First-principles data

Within r2SCAN+rVV10//PBE0-D3(BJ), the gas-phase reaction HfCl4 → HfCl3 + Cl (remark: not checked against measurements) is found to have an enthalpy change for the reaction at 298 K of 506.1 kJ/mol.

the gas-phase reaction SiMe3(NC4H8) + HF → SiMe3F + pyrrolidine (NC4H8: pyrrolidino) was studied in ωB97M(2)//PBE0-D3(BJ) (remark: not checked against measurements), where its ΔH(298 K) of reaction equals -86.7 kJ/mol.